crystal  space group  functional  atomic volume [Å3/atom]
Pb2CGe  P-4m2  DFT (LDA)  22.7